{"compound": "LaCoBN", "space_group": "P4/nmm", "system": "(100) surface, 16.6 Å film", "method": "DFT-LDA", "E_vac − EF [eV]": 3.28}
{"compound": "TaFe2Pt", "space_group": "I-4m2", "system": "(100) surface, 7.4 Å film", "method": "HSEsol", "remark": "doubtful: it includes the strain energy of another functional's geometry", "surface energy [J m-2]": 2.69}
{"compound": "monoclinic Ga2BP3", "space_group": "#8", "system": "(010) slab, 10.9 Å thick film", "method": "DFT-LDA", "remark": "doubtful: it includes the strain energy of another functional's geometry", "surface energy [J m-2]": 1.07}
{"compound": "tetragonal IrPtSn4", "space_group": "#123", "method": "r²SCAN+rVV10", "calculated band-gap energy [eV]": 0.00}
{"compound": "monoclinic Nb2W6Mo3", "space_group": "#12", "system": "(100) slab, 14.2 Å thick film", "method": "DFT (PBEsol)", "calculated band-gap energy [eV]": 0.00}
{"compound": "tetragonal AgCd2AlTe4", "space_group": "#121", "system": "substitutional P on the Te site, 1/16 substitution", "method": "PET-OMat-S (machine-learned potential)", "substitutional energy [eV]": 0.84}
{"compound": "cubic BaPtGa", "space_group": "#198", "system": "(001) slab, 3.4 Å thick film", "method": "TM", "remark": "doubtful: it includes the strain energy of another functional's geometry", "surface energy [J m-2]": 0.93}
{"compound": "tetragonal ordered Cd0.5Zn0.5O", "space_group": "#115", "system": "substitutional Al on the Zn site, 1/8 substitution", "method": "r2SCAN meta-GGA", "substitutional energy [eV]": -3.84}
{"compound": "monoclinic BiSBr", "space_group": "#11", "system": "2D slab, thickness of 3 layers", "observed": "bulk BiSBr (Pnma): optical gap 1.96 eV (optical absorption)", "method": "TASK", "calculated band-gap energy [eV]": 2.63}
{"compound": "orthorhombic Ta5W", "space_group": "#65", "system": "(010) slab, 20.8 Å thick film", "method": "DFT (PBEsol)", "E_vac − EF [eV]": 4.85}
{"compound": "monoclinic YBi3Mo4N12", "space_group": "#5", "method": "HSE06 hybrid DFT", "calculated band-gap energy [eV]": 1.70}
{"compound": "tetragonal RbMnSe2", "space_group": "#119", "method": "PBEsol+SOC", "magnetization M [μB per atom]": 1.00}
{"compound": "C54 TiSi2", "system": "(110) slab, 8.2 Å thick film", "observed": "TiSi2 (Fddd): work function 3.95 eV", "method": "DFT-LDA", "E_vac − EF [eV]": 4.24}
{"compound": "hexagonal LaAl3Ge2", "space_group": "#194", "system": "neutral Al-on-La antisite, supercell size: 48 atoms, reference: pure elements", "method": "r2SCAN meta-GGA", "E_form [eV]": 4.45}
{"compound": "tetragonal Rb2NaZrOF5", "space_group": "#107", "method": "GAM", "remark": "doubtful", "harmonic mean of the directional hole effective masses [m0]": 3.733}
{"compound": "MoSi2-type Au2Al", "system": "(100) slab, 11.7 Å thick film", "method": "HSE06 hybrid DFT", "E_vac − EF [eV]": 4.53}
{"compound": "cubic Ti3Ir", "space_group": "#225", "system": "neutral Ti vacancy (next to 8 Ti), 32-site supercell", "method": "r2SCAN meta-GGA", "average outward relaxation of the first-neighbor shell around the defect [Å]": -0.135, "max. displacement of host atoms [Å]": 0.135}
{"compound": "trigonal Mg3LaAl8", "space_group": "#156", "system": "substitutional Ge on the Al site (site 1 of 4), doped with 12.5% germanium", "method": "WC", "mean density of states in a window of roughly ±0.4 eV centred on EF [states/eV per atom]": 0.458}
{"compound": "triclinic ZrSe2Br2", "space_group": "#2", "method": "HSE06+D3", "calculated band-gap energy [eV]": 2.10}
{"compound": "triclinic Tl8S2TeSe", "space_group": "#2", "method": "r2SCAN meta-GGA", "V/N [A^3/atom]": 33.4}
{"compound": "rhombohedral NiI3", "space_group": "#148", "system": "2D slab, 1L nanosheet", "method": "r²SCAN+rVV10", "E_vac − EF [eV]": 5.95}
{"compound": "tetragonal Fe5Co4Ni", "space_group": "#83", "method": "EAM (force field)", "remark": "without LO-TO splitting", "maximum zone-center phonon frequency (no LO-TO splitting) [cm-1]": 296}
{"compound": "Ta3Nb3W4Mo4", "space_group": "Cmmm", "method": "PET-MAD-S 1.6 (machine-learned potential)", "bulk elastic modulus [GPa]": 169}
{"compound": "orthorhombic Na3BrI2", "space_group": "#71", "system": "(100) slab, 11.0 Å thick film", "method": "rSCAN", "calculated band-gap energy [eV]": 3.87}
{"compound": "monoclinic CsRbNa4AsP", "space_group": "#5", "method": "WC", "remark": "doubtful: it includes the strain energy of another functional's geometry", "formation energy [eV/atom]": -0.33}
{"compound": "Fe5Al2", "space_group": "R-3m", "system": "neutral C interstitial, 28-atom cell", "method": "HSE06 hybrid DFT", "mean density of states in a window of roughly ±0.4 eV centred on EF [states/eV per atom]": 0.280, "spin polarisation in the vicinity of the Fermi level [%]": -18.22, "net μ_spin per cell [μ_B]": 51.86, "maximum atom-resolved spin moment [μ_B]": 2.970}
{"compound": "trigonal HgBiAs", "space_group": "#156", "system": "(11-20) slab, 10.2 Å thick film", "method": "r2SCAN meta-GGA", "average nearest-neighbor distance [Å]": 2.785, "vertical distance between the film's topmost and bottommost nuclei [Å]": 8.607, "shortest interatomic distance [Å]": 2.567}
{"compound": "cubic RuRh7", "space_group": "#225", "system": "neutral Rh vacancy (next to 12 Rh), 32-site supercell", "method": "TASK", "mean density of states in a window of roughly ±0.4 eV centred on EF [states/eV per atom]": 1.280}
{"compound": "RbNaMg2Bi2", "space_group": "P4mm", "method": "DFT (PBEsol)", "bulk elastic modulus [GPa]": 17}
{"compound": "monoclinic YPtGa4", "space_group": "#11", "system": "neutral Ga vacancy (6-fold site), 24-site supercell", "method": "HSE06 hybrid DFT", "mean density of states in a window of roughly ±0.4 eV centred on EF [states/eV per atom]": 0.253}
{"compound": "hexagonal Zr3Nb3Sn2Pb", "space_group": "#189", "method": "PET-OMat-S (machine-learned potential)", "formation energy [eV/atom]": -0.15}
{"compound": "orthorhombic Zr3AlO", "space_group": "#63", "system": "neutral O vacancy, 30-site supercell", "method": "r2SCAN meta-GGA", "mean density of states in a window of roughly ±0.4 eV centred on EF [states/eV per atom]": 0.647}